First-principles data

Task: estimate the r2SCAN result for CdLi2SiTe4 (I-42m).
Answer: lowest optical phonon at the zone centre (negative if imaginary) 42.96 cm⁻¹

Task: estimate the optPBE-vdW result for HfSn2TiS8 (C2/m) (+3.6% biaxial strain in the (001) plane).
Answer: volume 24.5 Å³/atom

Task: estimate the rev-vdW-DF2 result for Pb3Si5C6Ge2 (P3m1, trigonal) (using the Sn3Si5C6Ge2 cell parameters).
Answer: density of states within about 0.4 eV of the Fermi level 0.248 states/eV per atom

Q: What does r2SCAN give for Ni2N (Pbcn, orthorhombic)?
A: The density of states within about 0.4 eV of the Fermi level is 0.855 states/eV per atom.